DFT results

With DFT (r2SCAN), we obtain for tetragonal NiCuAu2 (space group P4/mmm, No. 123) (element: Ni) a mean screening shift of Ni 2p3/2 of -0.42 eV.